Co3 Pd2 [R$\bar{3}$m], ferromagnetic / DFT (r2SCAN) / magnetic moment 1.27 Bohr magnetons per atom